| Compound | Space group | Case | Method | Average volume per atom [Å³/atom] |
|---|---|---|---|---|
| PtCo6Ni | P-6m2 | - | MACE-MPA-0 (machine-learned potential) | 11.6 |
| Cu2Ni2Co3 | C2/m | - | EAM (force field) | 11.3 |
| AlInScN3 | P3m1 | -2.4% [0001] uniaxial strain | DFT-r2SCAN | 13.4 |
| ilmenite magnesium metastannate | - | - | DFT-PBEsol | 11.3 |